{"formula": "Rb₃TiBr₆", "sg": "P2₁/c, monoclinic", "xc": "r2SCAN+U+rVV10", "mh* (∥ b) [m_0]": 11}
{"formula": "C₆H₁₅N₃O₇", "sg": "C2/c, monoclinic", "xc": "r2SCAN+rVV10", "mh* (∥ b) [m_0]": 11}
{"formula": "YAtBr₂", "sg": "C2/m, monoclinic", "xc": "r2SCAN+rVV10", "effective mass of holes in a direction inclined at 2° to [101] [m_0]": 2.5, "effective mass of holes in a direction inclined at 4° to [101̄] [m_0]": 3.3, "mh* (∥ b) [m_0]": 6.0}
{"formula": "MgZn₃S₄", "sg": "I4̄2m, tetragonal", "xc": "DFT (r2SCAN)", "valence-band hole effective mass within the ab plane [m_0]": 0.93, "hole eff. mass (c direction) [m_0]": 0.94}
{"formula": "NaCoPaO₄", "sg": "Imma, orthorhombic", "xc": "r2SCAN+U", "mh* (∥ b) [m_0]": 3.4, "hole eff. mass (c direction) [m_0]": 5.6, "a-axis hole mass mh,a [m_0]": 14}
{"formula": "RbCdMnCl₅", "sg": "C2/c, monoclinic", "xc": "r2SCAN+U+rVV10", "effective hole mass along a direction tilted 4° from the normal to the b–c plane [m_0]": 1.5, "effective hole mass along a direction tilted 4° from the c axis [m_0]": 7.1}
{"formula": "BiCuPdS3", "sg": "P212121", "xc": "DFT (r2SCAN)", "mh* (∥ b) [m_0]": 1.0, "hole eff. mass (c direction) [m_0]": 1.4, "a-axis hole mass mh,a [m_0]": 1.8}
{"formula": "AsTeBr", "sg": "P3m1, trigonal", "xc": "r2SCAN+rVV10", "valence-band hole effective mass within the ab plane [m_0]": 0.76, "hole eff. mass (c direction) [m_0]": 0.64}
{"formula": "Rb2VTeSe2", "sg": "C2/m", "xc": "r2SCAN+rVV10", "mh* (∥ b) [m_0]": 2.3, "hole eff. mass (c direction) [m_0]": 11}
{"formula": "Cs₂PdI₃Br", "sg": "Amm2, orthorhombic", "xc": "r2SCAN+rVV10", "hole eff. mass (c direction) [m_0]": 0.97, "mh* (∥ b) [m_0]": 1.0, "a-axis hole mass mh,a [m_0]": 7.3}
{"formula": "CsIn₂AcBr₆", "sg": "R3, rhombohedral", "xc": "r2SCAN+rVV10", "valence-band hole effective mass within the ab plane [m_0]": 2.1, "hole eff. mass (c direction) [m_0]": 18}
{"formula": "PbCdI₂Br₂", "sg": "C2/m, monoclinic", "xc": "r2SCAN+rVV10", "effective hole mass along a direction tilted 6° from the c axis [m_0]": 0.64, "mh* (∥ b) [m_0]": 1.5, "effective hole mass along a direction tilted 6° from the normal to the b–c plane [m_0]": 1.7}
{"formula": "LaGdH₂I₄", "sg": "P6̄m2, hexagonal", "xc": "r2SCAN+rVV10", "valence-band hole effective mass within the ab plane [m_0]": 1.6}
{"formula": "K₃CaCr₂O₈H", "sg": "C2/m, monoclinic", "xc": "r2SCAN+U", "mh* (5° from a) [m_0]": 15, "effective mass of holes at 5° to the ab-plane normal [m_0]": 32, "mh* (∥ b) [m_0]": 33}
{"formula": "Rb4N2Cl3", "sg": "C2/c", "xc": "r2SCAN+rVV10", "hole eff. mass (c direction) [m_0]": 19, "mh* (∥ b) [m_0]": 35, "mh* (⊥ bc plane) [m_0]": 49}
{"formula": "MgNi₄O₈", "sg": "R3̄m, rhombohedral", "xc": "r2SCAN+U", "valence-band hole effective mass within the ab plane [m_0]": 1.8, "hole eff. mass (c direction) [m_0]": 8.3}